alpha-quartz germanium(IV) oxide, fluorine at the oxygen position (F_O), net spin 1 μB at charge 0 and 0 μB at charge -1, in a metastable form at charge 0 by r2SCAN (remark: one charge is never the lowest (negative U); it has rearranged away from the named sites; from an extrapolated curve; such values missed their lab check) => Franck–Condon energy EFC in final charge state -1, from the ground-state geometry of initial charge state 0 2.02 eV
cubic Y2O3 [Ia-3, #206], manganese dopant on an yttrium site, yttrium site having 6 oxygen neighbours, mean distance 2.28 Å, excess of spin-up over spin-down worth 4 μB at charge 0 and 5 μB at charge -1 by HISS (remark: such values missed their lab check) => Franck–Condon energy EFC in final charge state 0, from the ground-state geometry of initial charge state -1 1.82 eV, mean number of phonons emitted (Huang–Rhys factor) on relaxing in charge state 0 from the charge -1 geometry 39, ħΩ (charge 0, 0/-1 configuration coordinate) 44 meV, Franck–Condon energy EFC in final charge state -1, from the ground-state geometry of initial charge state 0 2.03 eV, mean number of phonons emitted (Huang–Rhys factor) on relaxing in charge state -1 from the charge 0 geometry 55, ħΩ (charge -1, 0/-1 configuration coordinate) 34 meV
cubic gallium monoarsenide, gallium-on-arsenic antisite (Ga_As), net spin 0 μB at charge 0 and 1 μB at charge -1 by HISS (remark: the spin is unsure; such values missed their lab check) => Franck–Condon energy EFC in final charge state 0, from the ground-state geometry of initial charge state -1 0.32 eV, mean number of phonons emitted (Huang–Rhys factor) on relaxing in charge state 0 from the charge -1 geometry 23, ħΩ (charge 0, 0/-1 configuration coordinate) 13 meV, Franck–Condon energy EFC in final charge state -1, from the ground-state geometry of initial charge state 0 0.61 eV, mean number of phonons emitted (Huang–Rhys factor) on relaxing in charge state -1 from the charge 0 geometry 29, ħΩ (charge -1, 0/-1 configuration coordinate) 21 meV
4H-SiC [P63mc], Mg on Si's site next to interstitial C, on the quasi-cubic site of Si, net spin 1 μB at charge +1 and 0 μB at charge 0, in a metastable form at charge 0 by DD-r²SCAN (remark: it has rearranged away from the named sites; such values missed their lab check) => Franck–Condon energy EFC in final charge state +1, from the ground-state geometry of initial charge state 0 0.82 eV, mean number of phonons emitted (Huang–Rhys factor) on relaxing in charge state +1 from the charge 0 geometry 15, ħΩ (charge +1, +1/0 configuration coordinate) 50 meV, Franck–Condon energy EFC in final charge state 0, from the ground-state geometry of initial charge state +1 0.70 eV, mean number of phonons emitted (Huang–Rhys factor) on relaxing in charge state 0 from the charge +1 geometry 13, ħΩ (charge 0, +1/0 configuration coordinate) 51 meV
diamond cubic Si [Fd-3m], Al on Si's site next to Pt on Si's site, net spin 1 μB at charge 0 and 0 μB at charge -1 by DD-r²SCAN (remark: the spin is unsure; such values missed their lab check) => Franck–Condon energy EFC in final charge state 0, from the ground-state geometry of initial charge state -1 0.15 eV, mean number of phonons emitted (Huang–Rhys factor) on relaxing in charge state 0 from the charge -1 geometry 9.7, ħΩ (charge 0, 0/-1 configuration coordinate) 15 meV, Franck–Condon energy EFC in final charge state -1, from the ground-state geometry of initial charge state 0 0.16 eV, mean number of phonons emitted (Huang–Rhys factor) on relaxing in charge state -1 from the charge 0 geometry 11, ħΩ (charge -1, 0/-1 configuration coordinate) 15 meV
zincblende SiGe, gallium–vacancy defect pair (Ga_Si–Va_Ge), an ordered alloy, net spin 1 μB at charge 0 and 2 μB at charge -1 by DD-r²SCAN (remark: the same atoms are lower as another defect; the spin is unsure; such values missed their lab check) => Franck–Condon energy EFC in final charge state 0, from the ground-state geometry of initial charge state -1 0.11 eV, mean number of phonons emitted (Huang–Rhys factor) on relaxing in charge state 0 from the charge -1 geometry 11, ħΩ (charge 0, 0/-1 configuration coordinate) 9 meV, Franck–Condon energy EFC in final charge state -1, from the ground-state geometry of initial charge state 0 0.16 eV, mean number of phonons emitted (Huang–Rhys factor) on relaxing in charge state -1 from the charge 0 geometry 14, ħΩ (charge -1, 0/-1 configuration coordinate) 11 meV
monoclinic HfO2 [P21/c], vacancy of Hf next to a vacancy of O, on the O site with 3 Hf neighbours at a mean 2.08 Å, net spin 0 μB at charge 0 and 1 μB at charge -1, in a metastable form at charge 0 by HSE06 (remark: one charge is never the lowest (negative U); such values missed their lab check) => Franck–Condon energy EFC in final charge state -1, from the ground-state geometry of initial charge state 0 3.91 eV
cubic BAs [F-43m], Bi on B's site, net spin 0 μB at charge +2 and 1 μB at charge +1 by HSE06 (remark: such values missed their lab check) => Franck–Condon energy EFC in final charge state +2, from the ground-state geometry of initial charge state +1 0.08 eV, mean number of phonons emitted (Huang–Rhys factor) on relaxing in charge state +2 from the charge +1 geometry 2.4, ħΩ (charge +2, +2/+1 configuration coordinate) 34 meV, Franck–Condon energy EFC in final charge state +1, from the ground-state geometry of initial charge state +2 0.08 eV, mean number of phonons emitted (Huang–Rhys factor) on relaxing in charge state +1 from the charge +2 geometry 2.5, ħΩ (charge +1, +2/+1 configuration coordinate) 33 meV
HfZrO4 [Pc], Ta on Hf's site, net spin 1 μB at charge 0 and 2 μB at charge -1 by HSE06 (remark: such values missed their lab check) => Franck–Condon energy EFC in final charge state 0, from the ground-state geometry of initial charge state -1 0.84 eV, mean number of phonons emitted (Huang–Rhys factor) on relaxing in charge state 0 from the charge -1 geometry 15, ħΩ (charge 0, 0/-1 configuration coordinate) 47 meV, Franck–Condon energy EFC in final charge state -1, from the ground-state geometry of initial charge state 0 0.72 eV, mean number of phonons emitted (Huang–Rhys factor) on relaxing in charge state -1 from the charge 0 geometry 13, ħΩ (charge -1, 0/-1 configuration coordinate) 44 meV
InGaZnO4 (indium gallium zinc oxide) [No. 10], lithium–nitrogen defect pair (Li_Zn–N_O), with its cations ordered, on the O site with 2 Ga + 2 Zn neighbours at a mean 2.03 Å, net spin 1 μB at charge +3 and 2 μB at charge +2, in a metastable form at charge +3 by HISS (remark: it has rearranged away from the named sites; one charge is never the lowest (negative U); from an extrapolated curve; such values missed their lab check) => Franck–Condon energy EFC in final charge state +3, from the ground-state geometry of initial charge state +2 1.50 eV, mean number of phonons emitted (Huang–Rhys factor) on relaxing in charge state +3 from the charge +2 geometry 41
diamond-cubic germanium [No. 227], carbon–carbon defect pair (C_Ge–C_Ge), net spin 1 μB at charge -1 and 0 μB at charge -2 by HSE06 (remark: the spin is unsure; the pair isn't bound at some charges; such values missed their lab check) => Franck–Condon energy EFC in final charge state -1, from the ground-state geometry of initial charge state -2 0.12 eV, mean number of phonons emitted (Huang–Rhys factor) on relaxing in charge state -1 from the charge -2 geometry 5.7, ħΩ (charge -1, -1/-2 configuration coordinate) 21 meV, Franck–Condon energy EFC in final charge state -2, from the ground-state geometry of initial charge state -1 0.13 eV, mean number of phonons emitted (Huang–Rhys factor) on relaxing in charge state -2 from the charge -1 geometry 5.9, ħΩ (charge -2, -1/-2 configuration coordinate) 23 meV
hexagonal lanthanum sesquioxide, chromium at the lanthanum position (Cr_La), net spin 5 μB at charge -2 and 4 μB at charge -3 by DD-r²SCAN (remark: one charge is never the lowest (negative U); the spin is unsure; it has rearranged away from the named sites; from an extrapolated curve; such values missed their lab check) => Franck–Condon energy EFC in final charge state -3, from the ground-state geometry of initial charge state -2 1.02 eV, mean number of phonons emitted (Huang–Rhys factor) on relaxing in charge state -3 from the charge -2 geometry 57
cubic diindium trioxide, tellurium at the oxygen position (Te_O), net spin 0 μB at charge +4 and 1 μB at charge +3 by HSE06 (remark: it has rearranged away from the named sites; one charge is never the lowest (negative U); from an extrapolated curve; such values missed their lab check) => Franck–Condon energy EFC in final charge state +3, from the ground-state geometry of initial charge state +4 1.13 eV, mean number of phonons emitted (Huang–Rhys factor) on relaxing in charge state +3 from the charge +4 geometry 49
zinc-blende GaP [F-43m], Rh on Ga's site, net spin 2 μB at charge 0 and 3 μB at charge -1, in a metastable form at charge 0 by DD-r²SCAN (remark: such values missed their lab check) => Franck–Condon energy EFC in final charge state 0, from the ground-state geometry of initial charge state -1 0.17 eV, mean number of phonons emitted (Huang–Rhys factor) on relaxing in charge state 0 from the charge -1 geometry 8.0, ħΩ (charge 0, 0/-1 configuration coordinate) 19 meV, Franck–Condon energy EFC in final charge state -1, from the ground-state geometry of initial charge state 0 0.18 eV, mean number of phonons emitted (Huang–Rhys factor) on relaxing in charge state -1 from the charge 0 geometry 8.2, ħΩ (charge -1, 0/-1 configuration coordinate) 20 meV
B1 magnesium monoxide, vanadium at the magnesium position, net spin 0 μB at charge +3 and 1 μB at charge +2 by DD-r²SCAN (remark: such values missed their lab check) => Franck–Condon energy EFC in final charge state +3, from the ground-state geometry of initial charge state +2 1.20 eV, mean number of phonons emitted (Huang–Rhys factor) on relaxing in charge state +3 from the charge +2 geometry 15, ħΩ (charge +3, +3/+2 configuration coordinate) 73 meV, Franck–Condon energy EFC in final charge state +2, from the ground-state geometry of initial charge state +3 1.23 eV, mean number of phonons emitted (Huang–Rhys factor) on relaxing in charge state +2 from the charge +3 geometry 16, ħΩ (charge +2, +3/+2 configuration coordinate) 70 meV
β-Ga2O3 [C2/m], C on O's site next to interstitial H, on the O site with 3 Ga neighbours at a mean 1.91 Å, net spin 0 μB at charge +1 and 1 μB at charge 0, in a metastable form at charge +1 by HISS (remark: a lower electronic state was found; one charge is never the lowest (negative U); from an extrapolated curve; such values missed their lab check) => Franck–Condon energy EFC in final charge state 0, from the ground-state geometry of initial charge state +1 4.21 eV